| crystal | case | method | remark | result |
|---|---|---|---|---|
| low-density a-InGaZnO4 (ρ = 4.75 g/cm³) | Ga atom (bonded to 4 O; 3.20 Å from the defect) at an O vacancy (charge +2; the missing O was bonded to 1 In, 1 Ga and 1 Zn; nearest metals Zn at 1.9 Å, In at 2.2 Å, Ga at 2.5 Å, Ga at 3.2 Å and Ga at 3.3 Å) | LAK on r2SCAN geometries | such values missed their lab check; a learned potential made the glass | NQCC C_Q for Ga-71 17.5 MHz |
| non-crystalline Ga2O3 | Ga atom (with a share of the trapped electrons; neighbours O at 1.92, 1.97, 2.00 and 2.10 Å; nearest metal Ga at 2.43 Å; 5.37 Å from the defect) at interstitial H (charge -1; as a hydroxyl; nearest metals Ga at 2.4 Å, Ga at 2.4 Å, Ga at 2.5 Å, Ga at 2.8 Å and Ga at 3.2 Å) | LAK on r2SCAN geometries | such values missed their lab check; a learned potential made the glass; metals trap two of the electrons, and in HSE06 such forms are almost never as stable as charge +1; includes a lasting rearrangement of the glass; the sign means little, as η is near 1 | NQCC C_Q for Ga-71 -22.7 MHz; asymmetry parameter of the nuclear quadrupole interaction 0.93 |
| amorphous Ga-Zn oxide (Ga:Zn = 2:1) | Ga atom (bonded to 4 O; 3.40 Å from the defect) (the lower in coupling of 2 such) at an O vacancy holding two H (charge 0; as two H on metals; the missing O was bonded to 3 Ga; nearest metals Ga at 1.9 Å, Ga at 2.0 Å, Ga at 2.4 Å, Ga at 3.3 Å and Ga at 3.4 Å) | LAK on r2SCAN geometries | such values missed their lab check; a learned potential made the glass; the sign means little, as η is near 1 | NQCC C_Q for Ga-71 8.4 MHz |
| amorphous In-Ga-Zn oxide (In:Ga:Zn = 1:3:2) | Ga atom (bonded to 4 O at 1.79 to 1.91 Å), defect-free, quenched sample 1 | HSE06 on r2SCAN geometries | such values missed their lab check; a learned potential made the glass | NQCC C_Q for Ga-71 17.4 MHz |
| a-InGaZnO (In:Ga:Zn = 1:3:6) | Ga atom (bonded to 5 O; to 4 O without the defect; 2.81 Å from the defect) at interstitial H (charge -1; as a hydroxyl; nearest metals Zn at 2.4 Å, Zn at 2.5 Å, Ga at 2.8 Å, Ga at 2.9 Å and Zn at 2.9 Å) | HSE06 on r2SCAN geometries | such values missed their lab check; a learned potential made the glass; it may ionize in a larger cell; metals trap two of the electrons, and in HSE06 such forms are almost never as stable as charge +1 | NQCC C_Q for Ga-71 -11.2 MHz |
| a-InGaZnO (In:Ga:Zn = 4:2:3) | Ga atom (bonded to 4 O; 3.95 Å from the defect) at an O vacancy holding two H (charge 0; as two H on metals; the missing O was bonded to 3 In; nearest metals In at 2.0 Å, In at 2.2 Å, In at 2.3 Å, Ga at 3.0 Å and Zn at 3.1 Å) | HSE06 on r2SCAN geometries | such values missed their lab check; a learned potential made the glass | NQCC C_Q for Ga-71 22.5 MHz |
| amorphous indium-gallium oxide (1:1 In:Ga) | Ga atom (bonded to 4 O; 3.50 Å from the defect) at an O vacancy (charge +2; the missing O was bonded to 1 In and 2 Ga; nearest metals Ga at 1.9 Å, In at 2.5 Å, Ga at 2.7 Å, In at 3.4 Å and Ga at 3.5 Å) | HSE06 on r2SCAN geometries | such values missed their lab check; a learned potential made the glass; includes a lasting rearrangement of the glass; the sign means little, as η is near 1 | NQCC C_Q for Ga-71 -12.6 MHz |
| a-InGaZnO (In:Ga:Zn = 1:2:1) | Ga atom (bonded to 4 O at 1.81 to 1.92 Å) (the 3rd highest in coupling of 3 such), defect-free quenched configuration #2 | r2SCAN with semicore states | such values missed their lab check; a learned potential made the glass; the sign means little, as η is near 1 | NQCC C_Q for Ga-71 -23.9 MHz |
| amorphous gallium-zinc oxide (5:1 Ga:Zn) | Ga atom (bonded to 4 O at 1.81 to 1.85 Å), defect-free quenched configuration #1 | r2SCAN with semicore states | such values missed their lab check; a learned potential made the glass | NQCC C_Q for Ga-71 -10.9 MHz |
| amorphous In-Ga-Zn oxide (In:Ga:Zn = 1:4:1) | Ga atom (bonded to 5 O; to 6 O without the defect; 3.82 Å from the defect) at an O vacancy holding one H (charge -1; as H on metal; the missing O was bonded to 3 Ga; nearest metals Ga at 1.8 Å, Ga at 2.0 Å, Ga at 2.3 Å, In at 2.8 Å and Ga at 2.9 Å) | r2SCAN | such values missed their lab check; a learned potential made the glass; metals trap two of the electrons, and in HSE06 such forms are almost never as stable as charge +1; includes a lasting rearrangement of the glass | NQCC C_Q for Ga-71 10.0 MHz; asymmetry parameter of the nuclear quadrupole interaction 0.89 |
| amorphous gallium-zinc oxide (1:1 Ga:Zn) | Ga atom (bonded to 4 O at 1.80 to 1.92 Å), defect-free quenched configuration #2 | LAK on r2SCAN geometries | such values missed their lab check; a learned potential made the glass | NQCC C_Q for Ga-71 -12.4 MHz |
| amorphous In-Ga-Zn oxide (In:Ga:Zn = 4:1:1) | Ga atom (bonded to 4 O; to 5 O without the defect; 2.37 Å from the defect) at an O vacancy holding two H (charge +2; as one H on metal and a hydroxyl; the missing O was bonded to 2 In, 1 Ga and 1 Zn; nearest metals In at 1.6 Å, Ga at 2.4 Å, In at 2.5 Å, Zn at 2.8 Å and In at 3.7 Å) | HSE06 on r2SCAN geometries | such values missed their lab check; a learned potential made the glass | NQCC C_Q for Ga-71 -11.5 MHz |